DFT results

compound; space group; method; energy above the convex hull [meV atom⁻¹]; cohesive energy E_c [eV atom⁻¹]; crystallographic density D_x [g/cm^3]
monoclinic K3AgS4C4N4; No. 14; r2SCAN; 108; 4.52; 2.17